When RbKCu2H4 (F-43m) is calculated with r²SCAN (remark: doubtful: the cell's symmetry or starting geometry may have kept it from a lower structure), the polycrystalline shear modulus in the Voigt-Reuss-Hill approximation is 24.79 GPa and the polycrystalline Young's modulus (Hill) is 62.06 GPa.